With HSE06-D3(BJ)//r2SCAN+rVV10 with a CCSD(T) cluster correction, we obtain for the etch step (*O)Si(CH3)3 + H2O(g) → *OH + Si(CH3)3(OH)(g) (H2O breaking the last Si-O back bond) on α-cristobalite SiO2(101) with 4.9 single silanols per nm² (1.63 nm² cell) (remark: r2SCAN+rVV10 missed its lab check on barriers) an energy barrier from the adsorbed reactants to the transition state of 1.83 eV, a transition state energy ETS referenced to the free reactants of 1.22 eV and an E(TS) − E(adsorbed products) of 1.61 eV.
With rev-vdW-DF2//r2SCAN+rVV10, we obtain for the reaction Mo(CO)6 → Mo(CO)5* + CO on Si(100)-(2×1):OH,H (one pair per dimer, OH confined to one side of the dimer row) (in-plane cell area 1.18 nm²) (remark: r2SCAN+rVV10 missed its lab check on barriers) an Ea from the adsorbed state of 1.29 eV and a ΔETS (vs. separated reactants) of 0.89 eV.